Crystal, Symmetry, System, Method, Result, measured
Al3InN4, "Pm-3m, No. 221", "Y_In center, 1/4 substitution", DFT-PBE, lattice constant a 4.308 Å; mean distance from the doped site to its 6 nearest neighbours 2.189 Å; change in volume per atom 1.641 %, -
diamond-cubic germanium, "Fd-3m, No. 227", "H_i^{0} center, 54-atom cell, chemical potentials of the pure elements", PET-OMAD-S (machine-learned potential), formation energy 1.11 eV, -
SrS, -, "(001) film, about 12 Å thick", revPBE, ionization potential 4.46 eV, -
anatase-type zirconium dioxide(110) surface, -, 5.6 Å thick film, HSE06@PBE, electron affinity 2.00 eV, ZrO2 (phase not stated): electron affinity 2.07 eV